Formula & Space group & Method & Result \\
\hline
C$_{13}$H$_{13}$FN$_{2}$OS & P$\bar{1}$ & HSE06 & theoretical direct band gap 3.58 eV; theoretical electronic band gap E$_{g}$ with SOC included 3.53 eV \\
BaBi(SeO$_{3}$)$_{2}$Cl & Cmc2$_{1}$ & HSE06 & theoretical direct band gap 5.14 eV; theoretical electronic band gap E$_{g}$ with SOC included 4.21 eV; theoretical min. direct gap (incl. SOC) 4.24 eV \\